Simulation summary

According to r²SCAN+rVV10, the band of the bend of OH bonded to Si (mixed with the Si-O stretch of OH bonded to Si; one mode per cell) at the reacting site after the step O-HfCl3* + H2Se → O-HfCl2(SeH)* + HCl (earlier: HfCl4 binds at O-H and loses Cl as HCl) on (101) surface of α-cristobalite SiO$_{2}$ with 4.9 Q³ silanols/nm² (in-plane cell area of 1.6 nm²) (remark: the product may have lower forms) has a relative contribution of the named vibration to the band of 62 %.